Simulation summary

Compound; Case; Method; Remark; Result
amorphous In-Zn oxide (In:Zn = 1:3); O atom (bonded to 4 Zn at 1.90 to 2.05 Å), defect-free, quenched sample 7; HSE06 on r²SCAN geometries; "such values missed their lab check; a learned potential made the glass"; ¹⁷O quadrupole coupling constant (C_Q) 1.61 MHz
amorphous gallium zinc oxide with an atomic Ga:Zn ratio of 5:1; "O atom (bonded to 3 Ga; 3.68 Å from the defect) at interstitial H (charge -1; as a hydroxyl; nearest metals Zn at 2.5 Å, Ga at 2.5 Å, Ga at 2.5 Å, Ga at 2.6 Å and Ga at 2.8 Å)"; LAK on r²SCAN geometries; "such values missed their lab check; a learned potential made the glass; metals trap two of the electrons; includes a lasting rearrangement of the glass"; ¹⁷O quadrupole coupling constant (C_Q) 5.33 MHz
amorphous Ga2O3; "O atom (bonded to 3 Ga; 3.60 Å from the defect) at interstitial H (charge -1; as a hydroxyl; nearest metals Ga at 2.5 Å, Ga at 2.5 Å, Ga at 2.7 Å, Ga at 3.2 Å and Ga at 3.2 Å)"; HSE06 on r²SCAN geometries; "such values missed their lab check; a learned potential made the glass; metals trap two of the electrons"; ¹⁷O quadrupole coupling constant (C_Q) 6.29 MHz
amorphous gallium zinc oxide with an atomic Ga:Zn ratio of 1:5; "O atom (bonded to 1 Ga and 2 Zn; 3.76 Å from the defect) at interstitial H (charge +1; as a hydroxyl; nearest metals Zn at 2.5 Å, Zn at 2.5 Å, Ga at 2.7 Å, Zn at 2.9 Å and Zn at 3.3 Å)"; LAK on r²SCAN geometries; "such values missed their lab check; a learned potential made the glass"; ¹⁷O quadrupole coupling constant (C_Q) 4.18 MHz
amorphous mixed oxide of indium, gallium and zinc in the atomic proportions 2:3:1; "O atom (bonded to 1 In, 2 Ga and 1 Zn; 2.77 Å from the defect) at an O vacancy holding one H (charge +1; as H on metal; the missing O was bonded to 1 In and 2 Ga; nearest metals Ga at 1.8 Å, In at 1.9 Å, Ga at 2.8 Å, Ga at 3.3 Å and Ga at 3.4 Å)"; r2SCAN meta-GGA; "such values missed their lab check; a learned potential made the glass; the sign means little, as η is near 1"; "¹⁷O quadrupole coupling constant (C_Q) -2.53 MHz; asymmetry ηQ of the quadrupole coupling tensor 0.92"
amorphous mixed oxide of indium, gallium and zinc in the atomic proportions 1:4:1; O atom (bonded to 1 In and 2 Ga at 1.83 to 2.29 Å), melt-quench model no. 4, without defects; HSE06 on r²SCAN geometries; "such values missed their lab check; a learned potential made the glass; the sign means little, as η is near 1"; ¹⁷O quadrupole coupling constant (C_Q) 5.68 MHz
amorphous gallium zinc oxide with an atomic Ga:Zn ratio of 1:1; "O atom (neighbours Ga at 1.83 Å (which has 4 O), Zn at 1.96 Å (4 O), Zn at 2.10 Å (5 O), Zn at 2.19 Å (3 O); 2.8 Å from the defect) at interstitial H (charge -1; as H on metal; nearest metals Zn at 1.6 Å, Zn at 1.6 Å, Ga at 2.7 Å, Ga at 3.0 Å and Ga at 3.4 Å)"; HSE06 on r²SCAN geometries; "such values missed their lab check; a learned potential made the glass; usually not the lowest form at this charge; includes a lasting rearrangement of the glass"; "¹⁷O quadrupole coupling constant (C_Q) 2.55 MHz; asymmetry ηQ of the quadrupole coupling tensor 0.61"
amorphous indium zinc oxide with an atomic In:Zn ratio of 1:5; "O atom (bonded to 4 Zn; 3.06 Å from the defect) at interstitial H (charge -1; as H on metal; nearest metals Zn at 1.7 Å, Zn at 1.7 Å, Zn at 2.6 Å, In at 2.6 Å and In at 3.3 Å)"; HSE06 on r²SCAN geometries; "such values missed their lab check; a learned potential made the glass; usually not the lowest form at this charge"; ¹⁷O quadrupole coupling constant (C_Q) -2.57 MHz
amorphous In-Ga oxide (In:Ga = 2:1); O atom (bonded to 1 In and 2 Ga at 1.89 to 2.12 Å), defect-free, quenched sample 3; HSE06 on r²SCAN geometries; "such values missed their lab check; a learned potential made the glass"; ¹⁷O quadrupole coupling constant (C_Q) 5.60 MHz
amorphous indium zinc oxide with an atomic In:Zn ratio of 2:1; "O atom (bonded to 2 In and 2 Zn; 2.85 Å from the defect) at an O vacancy holding one H (charge +1; as H on metal; the missing O was bonded to 1 In and 2 Zn; nearest metals Zn at 1.9 Å, In at 1.9 Å, Zn at 2.4 Å, In at 3.4 Å and In at 3.5 Å)"; HSE06 on r²SCAN geometries; "such values missed their lab check; a learned potential made the glass"; ¹⁷O quadrupole coupling constant (C_Q) 3.98 MHz
amorphous Ga-Zn oxide (Ga:Zn = 2:1); "O atom (bonded to 2 Ga and 1 Zn; 3.19 Å from the defect) at an O vacancy (charge +2; the missing O was bonded to 2 Ga and 1 Zn; nearest metals Ga at 2.0 Å, Ga at 2.3 Å, Zn at 2.5 Å, Ga at 3.1 Å and Ga at 3.4 Å)"; HSE06 on r²SCAN geometries; "such values missed their lab check; a learned potential made the glass; includes a lasting rearrangement of the glass"; ¹⁷O quadrupole coupling constant (C_Q) 4.61 MHz
amorphous In-Ga-Zn oxide (In:Ga:Zn = 3:2:1); "O atom (bonded to 2 In, 1 Ga and 1 Zn; 2.80 Å from the defect) at an O vacancy (charge 0; the missing O was bonded to 3 In and 1 Zn; nearest metals In at 1.9 Å, Zn at 1.9 Å, In at 2.1 Å, In at 3.2 Å and Zn at 3.5 Å)"; r2SCAN meta-GGA; "such values missed their lab check; a learned potential made the glass; it may ionize in a larger cell; the sign means little, as η is near 1"; "¹⁷O quadrupole coupling constant (C_Q) 1.57 MHz; asymmetry ηQ of the quadrupole coupling tensor 0.96"